We ran r2SCAN on monoclinic Cu2 I6 In1 Na1 in Cm and found that its magnetic moment per atom is 0.0 μB per atom.

We ran r²SCAN+rVV10 on monoclinic As1 Cu1 Hg2 Se4 in Cm and found that its signed distance to the hull of all other phases (positive above) is 32 meV atom⁻¹.

We ran HSE06 on CrTeBr in P3m1 and found that its calculated band gap E_g is 1.0 eV.

When K2SrCr2O8 in R-3m is calculated with r2SCAN, the mean atomic volume is 15 Å3/atom.

When tetragonal Ag2 Na1 Sr1 Te4 in P4mm (spin polarization neglected) is calculated with r²SCAN+rVV10, the crystal density is 6.25 g/cm3, the atomization energy per atom is 3.19 eV per atom and the density of states at the Fermi level is 0.285 per eV per atom.

When tetragonal Ag1 F1 Sr1 Te1 in P4/nmm is calculated with r2SCAN, the mean atomic volume is 23 Å3/atom.

We ran r²SCAN+U on Co2O3 in Pbcn and found that its shear modulus μ is 181.9 GPa and its Young's modulus is 448 GPa.

When orthorhombic Cs2 Ni1 O4 in Pnma is calculated with r²SCAN+U, the mean atomic volume is 21 Å3/atom.

When orthorhombic Au1 K3 S2 in Ibam is calculated with HSE06, the calculated direct band gap is 3.36 eV.

When rhombohedral Cr1 O6 Sc3 in R3̄ is calculated with r2SCAN, the formation energy from the elements is -3.5 eV per atom.

We ran r²SCAN+U fit to orders on triclinic Fe2 O5 Ti1 in P1̄ (transition: Curie) and found that its Curie-Weiss temperature from energy mapping is -478 K.

We ran r²SCAN+U+rVV10 on Co2TiCl7 in P2/c and found that its mean atomic volume is 26 Å3/atom.

We ran r²SCAN+rVV10 on Co2SeI2 in I-4m2 and found that its mean atomic volume is 29 Å3/atom.

When SrBiO2Br in I4mm is calculated with HSE06, the calculated direct band gap is 3.46 eV.

We ran r2SCAN on Cs2NaInH6 in Fm-3m and found that its calculated band gap E_g is 1.8 eV.

We ran r2SCAN on tetragonal As2 Co2 Th1 in I4/mmm and found that its crystal density is 9.97 g/cm3, its atomization energy per atom is 4.94 eV per atom and its density of states at the Fermi level is 0.30 per eV per atom.